Computed values

Q: What does r²SCAN give for rhombohedral Cu₂Au₄GaSb [R3̄m, rhombohedral]?
A: The permittivity at 633 nm (ε1) is -16 and the permittivity at 633 nm (ε2) is 19.

Q: What does r²SCAN give for tetragonal SrScZrPt₂ [I4̄m2, tetragonal]?
A: The permittivity at 633 nm (ε1) is 5.5 and the permittivity at 633 nm (ε2) is 15.

Task: estimate the r²SCAN result for orthorhombic Ca₂Mg₃Ga₄ [Cmce, orthorhombic].
Answer: permittivity at 633 nm (ε1) -13 and permittivity at 633 nm (ε2) 23

Task: estimate the r²SCAN result for monoclinic Sc₆SbAs₂S₃ [C2/m, monoclinic].
Answer: permittivity at 633 nm (ε1) 4.8 and permittivity at 633 nm (ε2) 7.4

Q: What does r²SCAN give for orthorhombic Y₃HfP₄ [Cmmm, orthorhombic]?
A: The permittivity at 633 nm (ε1) is 9.2 and the permittivity at 633 nm (ε2) is 7.4.

Q: What does r²SCAN give for orthorhombic ScZr₄As₅ [Immm, orthorhombic]?
A: The permittivity at 633 nm (ε1) is 3.9 and the permittivity at 633 nm (ε2) is 9.2.

Task: estimate the r²SCAN result for orthorhombic Ba₂AuZn₅ [Cmcm, orthorhombic].
Answer: permittivity at 633 nm (ε1) -13 and permittivity at 633 nm (ε2) 15

Task: estimate the r²SCAN result for monoclinic BaAu₄Ge₂ [C2/m, monoclinic].
Answer: permittivity at 633 nm (ε1) 0.88 and permittivity at 633 nm (ε2) 21

Q: What does r2SCAN+rVV10 give for La4BiSb2Te [P2/m]?
A: The permittivity at 633 nm (ε1) is 10 and the permittivity at 633 nm (ε2) is 8.7.

Task: estimate the r²SCAN result for Y2NiAs [Amm2].
Answer: permittivity at 633 nm (ε1) 5.3 and permittivity at 633 nm (ε2) 15

Task: estimate the r²SCAN result for tetragonal ZrAu₂Al₂ [P4/nmm, tetragonal].
Answer: permittivity at 633 nm (ε1) 3.3 and permittivity at 633 nm (ε2) 16

Q: What does r²SCAN give for CaCuSb [P-6m2]?
A: The permittivity at 633 nm (ε1) is 22 and the permittivity at 633 nm (ε2) is 16.

Task: estimate the r²SCAN result for hexagonal CaLaAl [P6₃/mmc, hexagonal].
Answer: permittivity at 633 nm (ε1) -2.1 and permittivity at 633 nm (ε2) 21

Task: estimate the r2SCAN+rVV10 result for tetragonal Ba₂Pd₄PtBi₃ [P4̄m2, tetragonal].
Answer: permittivity at 633 nm (ε1) -1.9 and permittivity at 633 nm (ε2) 14

Task: estimate the r2SCAN+rVV10 result for monoclinic Ba₂Sn₂S₅ [C2/m, monoclinic].
Answer: permittivity at 633 nm (ε1) 1.6 and permittivity at 633 nm (ε2) 6.2

Task: estimate the r²SCAN result for IrPtZn4Si2 [P-6m2].
Answer: permittivity at 633 nm (ε1) 6.6 and permittivity at 633 nm (ε2) 12

Task: estimate the r²SCAN result for MnNiRuZn [P4mm].
Answer: permittivity at 633 nm (ε1) 0.50 and permittivity at 633 nm (ε2) 31

Q: What does r²SCAN give for orthorhombic La₃Ag₄Ga₄ [Immm, orthorhombic]?
A: The permittivity at 633 nm (ε1) is -2.0 and the permittivity at 633 nm (ε2) is 13.

Task: estimate the r²SCAN result for orthorhombic Ca₂Cu₂Ga [Immm, orthorhombic].
Answer: permittivity at 633 nm (ε1) -10 and permittivity at 633 nm (ε2) 10

Task: estimate the r²SCAN result for monoclinic Y₆RhP₂Se₃ [C2/m, monoclinic].
Answer: permittivity at 633 nm (ε1) 7.3 and permittivity at 633 nm (ε2) 5.4

Q: What does r²SCAN give for hexagonal Sr₃AuAl₃Ge₂ [P6̄2m, hexagonal]?
A: The permittivity at 633 nm (ε1) is 6.1 and the permittivity at 633 nm (ε2) is 27.

Task: estimate the r²SCAN result for tetragonal Ta₂Pd₉Al [P4/mmm, tetragonal].
Answer: permittivity at 633 nm (ε1) 15 and permittivity at 633 nm (ε2) 39

Q: What does r²SCAN give for monoclinic LaAuGa₄ [P2₁/m, monoclinic]?
A: The permittivity at 633 nm (ε1) is -10 and the permittivity at 633 nm (ε2) is 26.

Q: What does r²SCAN give for orthorhombic La₃CoAg₂ [Cmmm, orthorhombic]?
A: The permittivity at 633 nm (ε1) is -6.9 and the permittivity at 633 nm (ε2) is 20.